Simulation summary

The band of the N-C stretch of CH3 bonded to N (mixed with the N-C stretch of CH2 bonded to C and N; the higher in wavenumber of 2 such; one mode per cell) at the reacting site before the step (O)2Hf(NEtMe)2* + H2O → (O)2Hf(NEtMe)(OH)* + HNEtMe (earlier: Hf(NEtMe)4 binds at O-H and loses NEtMe as HNEtMe, then the grafted group loses NEtMe as HNEtMe to another O-H) on amorphous SiO2 with a surface OH density of 4.1 nm⁻² (simulation cell of 1.5 nm²) was studied in rev-vdW-DF2 (remark: such values missed their lab check in r2SCAN+rVV10; one small patch, and a learned potential made the glass), where its harmonic frequency equals 1129 cm^-1.
Within r2SCAN+rVV10, the band of the in-plane vibration of H bonded to three Ru (the lower in wavenumber of 2 such; 3 modes per cell) at the reacting site before the step SiH2* → SiH* + H* (earlier: SiH4 dissociates at its bond to H, then the fragment gives H to the face) on clean (0001) surface of ruthenium (simulation cell of 1.0 nm²) (remark: such values missed their lab check in r2SCAN+rVV10; one H had left the Si atom beforehand, which the equation doesn't show) is found to have a harmonic freq. (intensity-weighted avg.) of 694 cm^-1 and a harmonic wavenumber after deuteration (H → D) of 491 cm^-1.